Computed values

## CuRuCe (Pnma)
r2SCAN results
magnetic moment: 0.00 μB per atom